Computed values

| formula | symmetry | functional | E$_{form}$ [eV atom⁻¹] |
|---|---|---|---|
| Fr2 K1 Sb1 | P6$_{3}$/mmc, no. 194 | r2SCAN+rVV10 | -0.52 |